Calculated properties

Ti2AlC(0001)/zinc-blende BN(100) interface, fit 2 by r²SCAN+rVV10 with HSE06 band edges (remark: this method failed a lab check: a barrier's change between two metals on one substrate) → ΦBn 2.47 eV, ΦBp 3.32 eV
GaAs0.5Sb0.5/In0.5Al0.5As on In0.375Al0.625As(001) by HSE06 with spin–orbit coupling → band offset CBM(In0.5Al0.5As) − CBM(GaAs0.5Sb0.5) -0.0199 eV, band offset VBM(GaAs0.5Sb0.5) − VBM(In0.5Al0.5As) 0.700 eV, calculated Eg(GaAs0.5Sb0.5) 0.788 eV, calculated Eg(In0.5Al0.5As) 1.47 eV
graphite/single-layer WSe2 junction by r²SCAN+rVV10 → rigid work of separation 0.333 J/m2, interface distance d 3.54 Å, WF of the contact 4.30 eV, vacuum level shift on adding the 2D layer 0.207 eV
Ta2WZn (Fm-3m) by DFT (r2SCAN) → magnetization M 0.00 μB/atom